formula, case, method, remark, in-plane IR intensity per cell (x + y) [km/mol]
α-cristobalite SiO2(101) with 4.9 single silanols per nm², "band of the bend of CH bonded to two C and Ir (the 2nd highest in wavenumber of 8 such; 2 modes per cell) at the reacting site after the step O-H* + Ir(EtCp)(cod) → O-Ir(cod)* + EtCpH (cod = 1,5-cyclooctadiene), 1.6 nm² cell", DFT-PBEsol, "not checked against measurements; another conformer than in r2SCAN+rVV10; the product may have lower forms; rough, from few k-points", 0.6